Calculated properties

Within r2SCAN meta-GGA, interstitial hafnium in zincblende SiGe (F4̄3m) (atomically ordered alloy, minimum-energy site along the migration pathway) (remark: not checked against measurements) is found to have a relaxation volume for q = +1, E_F at the VBM of 17.2 Å³ and a relaxation volume (charge state +1, electron reservoir at the CBM) of 14.4 Å³.
Within HSE06 hybrid DFT, interstitial Ti in 4H-SiC (P63mc) (in the lowest form on its migration path) (remark: not checked against measurements) is found to have a relaxation volume for q = +2, E_F at the VBM of 12.2 Å³ and a relaxation volume (charge state +2, electron reservoir at the CBM) of 13.0 Å³.
Within r2SCAN meta-GGA, the V_Al–He complex in CuAl₂ (I4/mcm) (He coordinated by 9 Al and 4 Cu) (remark: rough, from a coarse k-mesh) is found to have a V_rel of 1.1 Å³.
Within r2SCAN meta-GGA, copper on the aluminum site in rhombohedral perovskite LaAlO₃ (most stable configuration of each charge state) (remark: rough, as the host's stress is far from linear; not checked against measurements) is found to have a relaxation volume for q = -2, E_F at the VBM of 14.1 Å³, a relaxation volume (charge state -2, electron reservoir at the CBM) of 16.0 Å³, a sensitivity of the defect formation energy to biaxial tensile strain in the (001) plane, charge state -2, electron chemical potential at the VBM of -292 meV/% and a linear coefficient of E_f(ε) for uniaxial stress in the [100] direction, ε > 0 in tension, charge state -2, ε_F at the VBM of -66 meV/%.
Y on Hf's site in HfO2 (Pca21) (in its lowest form at each charge) was studied in r2SCAN meta-GGA (remark: not checked against measurements), where its relaxation volume for q = -1, E_F at the VBM equals 7.4 Å³, its relaxation volume (charge state -1, electron reservoir at the CBM) equals 5.6 Å³, its sensitivity of the defect formation energy to biaxial tensile strain in the (001) plane, charge state -1, electron chemical potential at the VBM equals -133 meV/% and its linear coefficient of E_f(ε) for uniaxial stress in the [100] direction, ε > 0 in tension, charge state -1, ε_F at the VBM equals -18 meV/%.
Within DFT (PBEsol), zinc on the molybdenum site in α-MoSi₂ (I4/mmm) (remark: not checked against measurements) is found to have a V_rel of 3.3 Å³, a dE_f/dε for biaxial strain in the (001) plane, tension positive of -134 meV/% and a strain coefficient of the formation energy for uniaxial stress along [100], tension positive of -50 meV/%.
Sulfur on the nickel site in NiSi₂ (Fm3̄m) was studied in RPBE (remark: not checked against measurements), where its V_rel equals 12.9 Å³, its dE_f/dε for biaxial strain in the (001) plane, tension positive equals -64 meV/% and its strain coefficient of the formation energy for uniaxial stress along [100], tension positive equals -19 meV/%.
Within HSE06 hybrid DFT, magnesium on the aluminum site in theta-Al₂O₃ (most stable configuration of each charge state) (remark: not checked against measurements) is found to have a relaxation volume for q = +1, E_F at the VBM of 7.4 Å³ and a relaxation volume (charge state +1, electron reservoir at the CBM) of 14.7 Å³.
Within DD-r2SCAN, interstitial hydrogen adjacent to a vacant silicon site in beta-Si₃N₄ (P6₃/m) (most stable configuration of each charge state) (remark: not checked against measurements) is found to have a relaxation volume for q = -3, E_F at the VBM of 5.1 Å³, a relaxation volume (charge state -3, electron reservoir at the CBM) of -1.7 Å³, a sensitivity of the defect formation energy to biaxial tensile strain in the (001) plane, charge state -3, electron chemical potential at the VBM of -73 meV/%, a dE_f/dε for uniaxial stress ∥ [100] (ε > 0 in tension, q = -3, E_F = E_VBM, min. over orientations) of -47 meV/% and a maximum strain derivative of the defect formation energy over orientations, uniaxial tension along [100], charge state -3, Fermi level at the VBM of 31 meV/%.
Within r2SCAN meta-GGA, a vacant nitrogen site adjacent to oxygen on the nitrogen site in wurtzite AlN (most stable configuration on the diffusion path) (remark: the pair may not be bound; a rival form or path lies close; a doubtful electronic state; not checked against measurements) is found to have a relaxation volume for q = +2, E_F at the VBM of -0.6 Å³ and a relaxation volume (charge state +2, electron reservoir at the CBM) of 12.9 Å³.
Within DD-r2SCAN, a vacant gallium site adjacent to silicon on the gallium site in InGaZnO₄ (P2/m) (ordered cations, ground-state configuration in each charge state) (remark: not checked against measurements) is found to have a relaxation volume for q = -2, E_F at the VBM of 1.3 Å³, a relaxation volume (charge state -2, electron reservoir at the CBM) of -6.1 Å³, a sensitivity of the defect formation energy to biaxial tensile strain in the (001) plane, charge state -2, electron chemical potential at the VBM of -120 meV/% and a linear coefficient of E_f(ε) for uniaxial stress in the [100] direction, ε > 0 in tension, charge state -2, ε_F at the VBM of 14 meV/%.
Substitutional cobalt in bcc Nb was studied in DFT (PBEsol) (remark: this method missed its lab check), where its V_rel equals -8.1 Å³.